Simulation summary

compound & system & theory & remark & result \\
\hline
the gas-phase reaction Zr(NHMe)(OMe)3 → Zr(OMe)3 + NHMe & - & a collision-limit estimate on CCSD(T)//PBE0-D3(BJ) & not checked against measurements & log10 of the upper limit to the high-pressure-limit rate constant (s⁻¹) at 200 °C -22.1; log10 of the upper limit to the high-pressure-limit rate constant (s⁻¹) at 300 °C -14.8; log10 of the upper limit to the high-pressure-limit rate constant (s⁻¹) at 400 °C -9.7 \\
BBr$_{3}$(ads) → BBr$_{2}$(ads) + Br(ads) on the Mo(111) surface & - & harmonic transition-state theory on optB88-vdW//rev-vdW-DF2 & the same calculation in rev-vdW-DF2 missed its lab check on barriers; a reactant or product has no intact minimum & 200 °C forward rate constant, log10(k/s⁻¹) 12.6; 300 °C forward rate constant, log10(k/s⁻¹) 12.6; 400 °C forward rate constant, log10(k/s⁻¹) 12.6; log10 of the probability of reaction per surface impingement from the gas at 300 °C 0.0 \\
SiO$_{2}$ on (1$\bar{1}$00) 4H-SiC & Si atom (bonded to 1 F at 1.59 Å and 3 C at 1.86 to 1.87 Å; bonded to the added F; 0.3 Å into the 4H-SiC from the interface) at a Si dangling bond (backed by three C) with added F (charge 0; 0.5 Å into the amorphous SiO2 from the interface) in a stack & r2SCAN ΔSCF on HSE06 geometries & atoms' shifts narrowly missed their lab check; one small model of the interface; the frozen core made Si's shifts 12% too large in test molecules & Si 2p core-level shift relative to the same atom in the defect-free structure 0.89 eV \\
gallium atom replacing tellurium in a free-standing 2H-MoTe$_{2}$ monolayer & - & HSE & such sites, shapes and spins missed their lab check & minimum Ga–Mo distance for defect charge -1 2.53 Å; Bader charge of Ga for the defect in charge state -1 0.20 e \\